Computed values

- CH3_ad → CH2_ad + H_ad on Mo(110) with a pre-existing CH3 adlayer of density 5.3 nm⁻², A = 1.12 nm²: rev-vdW-DF2 (remark: this method missed its lab check on clean surfaces' barriers; the layer rearranges into a higher form than its reference, and a lower one may exist) Ea,rev (from separately adsorbed products) 1.04 eV